DFT results

DFT-PBE gives rhombohedral AlBiO<sub>3</sub> (No. 160) (under 5 GPa pressure) a V/N of 11.0 Å^3/atom. DFT (LDA) gives CuCoPtNi (Pmmm) an a of 3.562 Å, a cell length b of 3.592 Å, a lattice constant c of 3.615 Å, a mass density of 13.51 g/cm^3, an avg. NN distance r<sub>NN</sub> of 2.529 Å and a shortest bond length from Ni to its first coordination sphere of 2.529 Å.